[GGA-PBEsol] 1T-Li2MnO2, (0001) slab, t_film = 10.5 Å: average nearest-neighbor distance = 1.995 Å, film thickness (nucleus to nucleus) = 9.062 Å, minimum nearest-neighbour distance = 1.934 Å
[r2SCAN meta-GGA] BaMoS4 (#88), (0 0 1) slab, t_film = 8.1 Å: average nearest-neighbor distance = 2.346 Å, film thickness (nucleus to nucleus) = 6.668 Å, minimum nearest-neighbour distance = 2.176 Å
[GGA-PBEsol] hcp zinc metal (#194), (10-10) slab, t_film = 6.8 Å: average nearest-neighbor distance = 2.586 Å, film thickness (nucleus to nucleus) = 4.819 Å, minimum nearest-neighbour distance = 2.586 Å
[r2SCAN meta-GGA] GaAl4P5 (Imm2), (100) surface, 5.8 Å film: average nearest-neighbor distance = 2.335 Å, film thickness (nucleus to nucleus) = 4.247 Å, minimum nearest-neighbour distance = 2.314 Å
[GGA-PBEsol] CaAl2Si2 (#164), (11-20) slab, t_film = 4.1 Å: average nearest-neighbor distance = 2.560 Å, film thickness (nucleus to nucleus) = 2.431 Å, minimum nearest-neighbour distance = 2.460 Å
[r2SCAN meta-GGA] sodium yttrium sulfide (#166), (11-20) slab, t_film = 4.0 Å: average nearest-neighbor distance = 2.608 Å, film thickness (nucleus to nucleus) = 2.145 Å, minimum nearest-neighbour distance = 2.562 Å
[GGA-PBEsol] ZrP2 (Pnma), (010) surface, 7.0 Å film: average nearest-neighbor distance = 2.434 Å, film thickness (nucleus to nucleus) = 5.500 Å, minimum nearest-neighbour distance = 2.268 Å
[DFT-LDA] LiCd (#227), (3 1 1) slab, t_film = 7.8 Å: average nearest-neighbor distance = 2.699 Å, film thickness (nucleus to nucleus) = 6.690 Å, minimum nearest-neighbour distance = 2.448 Å
[GGA-PBEsol] Ca4AsSbO (I4mm), (100) surface, 4.6 Å film: average nearest-neighbor distance = 2.518 Å, film thickness (nucleus to nucleus) = 4.036 Å, minimum nearest-neighbour distance = 2.204 Å
[GGA-PBEsol] Mn2PdNi, (110) thin film, about 8 Å thick, orientation given in the ordered crystal's axes, with cobalt in place of the outermost manganese: average nearest-neighbor distance = 2.419 Å, thickness d from the bottommost to the topmost atom = 6.190 Å, nearest-neighbor distance between a substituted site and the rest of the film = 2.330 Å
[GGA-PBE] K4ZnP2 (R-3m), (11-20) surface, 14.1 Å film: average nearest-neighbor distance = 2.797 Å, film thickness (nucleus to nucleus) = 11.41 Å, minimum nearest-neighbour distance = 2.222 Å
[GGA-PBE] Zr2NbN3 (#164), (10-10) slab, t_film = 8.4 Å: average nearest-neighbor distance = 2.131 Å, film thickness (nucleus to nucleus) = 7.031 Å, minimum nearest-neighbour distance = 1.964 Å
[GGA-PBEsol] Mo (Im-3m), (001) surface, 6.3 Å film: average nearest-neighbor distance = 2.590 Å, film thickness (nucleus to nucleus) = 4.381 Å, minimum nearest-neighbour distance = 2.590 Å
[GGA-PBEsol] SrGaAl (#187), (11-20) slab, t_film = 4.4 Å: average nearest-neighbor distance = 2.716 Å, film thickness (nucleus to nucleus) = 2.392 Å, minimum nearest-neighbour distance = 2.427 Å
[GGA-PBEsol] ScInN2 (C2/m), (010) surface, 8.1 Å film: average nearest-neighbor distance = 2.171 Å, film thickness (nucleus to nucleus) = 6.485 Å, minimum nearest-neighbour distance = 2.030 Å
[DFT-LDA] Co3Al8 (C2/m), (100) surface, 4.0 Å film: average nearest-neighbor distance = 2.352 Å, film thickness (nucleus to nucleus) = 2.904 Å, minimum nearest-neighbour distance = 2.266 Å